Simulation summary

When the nickel tin antimonide NiSnSb [R-3m, No. 166] is calculated with DFT (PBEsol), the atomic volume is 20 Å³/atom.